Calculated properties

Q: What does rVV10 give for NbRu2Al (Fm-3m)?
A: The near-Fermi-level density of states (DOS, window half-width ≈ 0.4 eV) is 0.124 states/eV per atom.

Q: What does hybrid DFT (HSE06) give for Ge2Si3C2 (R3m)?
A: The near-Fermi-level density of states (DOS, window half-width ≈ 0.4 eV) is 0.097 states/eV per atom.

Task: estimate the DFT (LDA) result for the neutral O interstitial (O_i) in orthorhombic Mo2 Nb1 S8 Ti1 (Imm2, orthorhombic) (24-atom cell).
Answer: near-Fermi-level density of states (DOS, window half-width ≈ 0.4 eV) 0.251 states/eV per atom, total magnetic moment per cell 0.001 Bohr magnetons and largest on-site spin moment 0.001 Bohr magnetons

Q: What does TASK give for TaTiSi3C5 (Cm)?
A: The near-Fermi-level density of states (DOS, window half-width ≈ 0.4 eV) is 0.159 states/eV per atom.

Task: estimate the hybrid DFT (HSE06) result for Sc substituting for Ta in TaIrSi (Pnma) (1 in 8).
Answer: near-Fermi-level density of states (DOS, window half-width ≈ 0.4 eV) 0.243 states/eV per atom

Task: estimate the DFT (r2SCAN) result for tetragonal Ca1 La2 Zn1 (P4/mmm, tetragonal).
Answer: near-Fermi-level density of states (DOS, window half-width ≈ 0.4 eV) 1.133 states/eV per atom

Task: estimate the DFT (LDA) result for orthorhombic Nb1 Rh1 (Pmma, orthorhombic).
Answer: near-Fermi-level density of states (DOS, window half-width ≈ 0.4 eV) 0.906 states/eV per atom

Task: estimate the SOGGA result for NbW3Mo2 (P4/mmm).
Answer: near-Fermi-level density of states (DOS, window half-width ≈ 0.4 eV) 0.478 states/eV per atom

Q: What does DFT-PBEsol give for a substitutional Cd impurity at the Al site (Cd_Al) (next to 2 Ag and 10 Al) in monoclinic Ag5 Al6 (C2/m, monoclinic) (1 in 18)?
A: The near-Fermi-level density of states (DOS, window half-width ≈ 0.4 eV) is 0.305 states/eV per atom.

Q: What does DFT (r2SCAN) give for a neutral Sc-on-Bi antisite defect (Sc_Bi) in orthorhombic Bi1 Sc4 Se3 (Pmmm, orthorhombic) (32-atom cell)?
A: The near-Fermi-level density of states (DOS, window half-width ≈ 0.4 eV) is 0.648 states/eV per atom.

Q: What does DFT (LDA) give for a substitutional S impurity at the N site (S_N) (next to 3 Sc and 3 Ti) in triclinic N3 Sc2 Ti2 (P-1, triclinic) (1 in 15)?
A: The near-Fermi-level density of states (DOS, window half-width ≈ 0.4 eV) is 0.415 states/eV per atom.

Task: estimate the HSE06+D3(BJ) result for a substitutional P impurity at the S site (P_S) (next to 3 Hf) in trigonal Hf1 S2 Se2 Ta1 (P3m1, trigonal) (1 in 8).
Answer: near-Fermi-level density of states (DOS, window half-width ≈ 0.4 eV) 0.284 states/eV per atom

Task: estimate the OFR2 result for tetragonal Ag1 Cu5 Pd2 (I4/mmm, tetragonal).
Answer: near-Fermi-level density of states (DOS, window half-width ≈ 0.4 eV) 0.350 states/eV per atom

Task: estimate the DFT-PBEsol result for a neutral Sr-site vacancy (V_Sr) in rhombohedral Pt3 Sn1 Sr2 (R-3m, rhombohedral) (24-atom cell).
Answer: near-Fermi-level density of states (DOS, window half-width ≈ 0.4 eV) 0.444 states/eV per atom

Task: estimate the GFN1-xTB (tight binding) result for trigonal Mo1 Nb2 Se8 W1 (P3m1, trigonal) (remark: doubtful: it relaxed to a cell whose proportions differ from the given one's by over 8%).
Answer: near-Fermi-level density of states (DOS, window half-width ≈ 0.4 eV) 0.570 states/eV per atom

Task: estimate the DFT (LDA) result for a neutral Nb-site vacancy (V_Nb) (site 3 of 3) in rhombohedral C3 Nb3 Zr1 (R3m, rhombohedral) (28-atom cell).
Answer: near-Fermi-level density of states (DOS, window half-width ≈ 0.4 eV) 0.530 states/eV per atom